At the r²SCAN with a full core hole level, an O atom (neighbours Ga at 1.80 Å (which has 4 O), Ga at 1.94 Å (4 O), In at 2.11 Å (5 O)) in amorphous InGaZnO4 quenched at 270 K/ps (defect-free, quenched sample 6, rearranged to a lower form, 1 eV broadening, energy scale calibrated to ZnO's measured peak) (remark: not checked against measurements; a learned potential made the glass) shows an absolute height of the 1st of 3 peaks in the oxygen K-edge absorption spectrum of 1.06 Mb, an O K-edge XAS intensity at the top of peak 2 of 3 (as a cross section) of 0.76 Mb and an O K-edge XANES peak cross-section (peak 3 of 3) of 0.43 Mb.

According to LAK with a full core hole on r²SCAN geometries, an O atom (neighbours In at 2.05 Å (which has 5 O), In at 2.09 Å (6 O), In at 2.10 Å (4 O); 2.18 Å from the defect) at an O vacancy (charge +2; the missing O was bonded to 4 In; nearest metals In at 2.2 Å, In at 2.4 Å, In at 2.7 Å, In at 2.8 Å and In at 3.5 Å) in amorphous 10:1:1 indium-gallium-zinc oxide (1 eV broadening, energy scale calibrated to ZnO's measured peak) (remark: not checked against measurements; a learned potential made the glass) has an absolute height of the 1st of 5 peaks in the oxygen K-edge absorption spectrum of 0.94 Mb, an O K-edge XAS intensity at the top of peak 2 of 5 (as a cross section) of 0.51 Mb, an O K-edge XANES peak cross-section (peak 3 of 5) of 0.61 Mb, an O K-edge absorption cross section at the 4th of 5 peaks of 0.51 Mb and an O K-edge absorption cross section at the 5th of 5 peaks of 0.49 Mb.